Cs₂LiInCl₆ (P4/mmm, #123), +3.6% uniaxial strain along [110], other dimensions held
functional: HSE06@PBE
calculated band gap: 2.32 eV

SnTiS₂Se₂ (P3m1, #156)
functional: HSEsol
calculated band gap: 0.77 eV

MgGeO₂ (P4mm, #99), on the lattice of MgSnO2
functional: HSE06@PBE
calculated band gap: 2.40 eV

W₂NbGe₂Si₄ (C2/m, #12)
functional: LDA
calculated band gap: 0.00 eV